Formula; Space group; System; Functional; Mean atomic volume [Å3/atom]
copper germanide; P-6m2; -1.5% biaxial strain in the (0001) plane; PET-OMat-S (machine-learned potential); 13.1